DFT results

SrRuF6 (C2) | r2SCAN (remark: without LO-TO splitting) | highest zone-center phonon: 627 cm⁻¹
tetragonal TlS (I4/mcm) | r2SCAN+rVV10 | vibrational free energy (50 K): 21 meV/atom | vibrational free energy (100 K): 12 meV/atom | vibrational free energy (200 K): -19 meV/atom | vibrational free energy (298 K): -62 meV/atom | vibrational free energy (600 K): -236 meV/atom | vibrational free energy (1000 K): -526 meV/atom
ZnNi2IrO6 (R3) | r2SCAN+U | mean phonon frequency (Zn): 169 cm-1 | mean phonon frequency (Ni): 235 cm-1 | mean phonon frequency (Ir): 200 cm-1 | mean phonon frequency (O): 455 cm-1
AgNi2TeO6 (P1) | r2SCAN+U | mean phonon frequency: 343 cm-1 | Debye temperature of the mean phonon frequency: 659 K | widest phonon gap: 37 cm-1 | zero point energy: 63.8 meV/atom | isochoric specific heat at 298 K: 0.433 J/(g K)